Fe$_{2}$O$_{3}$ (R-3c), (10-11) surface plane, slab thickness = 5.8 Å / DFT (r2SCAN) (remark: doubtful) / work function: 5.31 eV [expt.: Fe2O3 (γ, spinel type, Fd-3m): work function 3.9 eV]
TiV$_{5}$ (Cmmm), (100) surface plane, slab thickness = 10.8 Å / optB88-vdW / work function: 4.35 eV
Fe5Sn (P-3m1), (10-10) surface, 14.2 Å film / DFT (r2SCAN) / work function: 3.95 eV
PtTa$_{2}$S$_{2}$Se$_{4}$, phosphorus-on-selenium substitution (3-fold site) in a sheet, with 25% phosphorus / SOGGA (remark: doubtful) / work function: 5.33 eV
Ir2Si (Pnma), (100) surface, 13.1 Å film / TM / work function: 4.93 eV
SnGeSb4Te8, As substituting for Te (site 1 of 4) in a sheet, 1 in 16 / DFT (PBEsol) / work function: 4.90 eV
Ti$_{3}$Bi (I4/mcm), (101) surface plane, slab thickness = 11.8 Å / DFT (r2SCAN) / work function: 3.96 eV
NbV$_{4}$W$_{5}$ (P4/mmm), (110) surface plane, slab thickness = 8.7 Å / DFT-LDA / work function: 4.58 eV
Si$_{2}$Te$_{3}$, neutral tellurium-on-silicon antisite defect (4-fold site) in a sheet, 30-atom supercell / DFT (PBEsol) (remark: doubtful) / work function: 4.36 eV
SrIr$_{2}$Si$_{2}$ (I4/mmm), (100) surface plane, slab thickness = 8.2 Å / hybrid DFT (HSE06) (remark: doubtful) / work function: 4.06 eV
Hf$_{5}$AlPb$_{2}$, slab cut parallel to the (101) plane, ~7 Å thick, outermost Pb replaced by Bi / DFT (PBEsol) / work function: 3.69 eV
Sc$_{2}$MnRh$_{3}$ (P-3m1), (10-10) surface plane, slab thickness = 11.5 Å / DFT (r2SCAN) / work function: 3.57 eV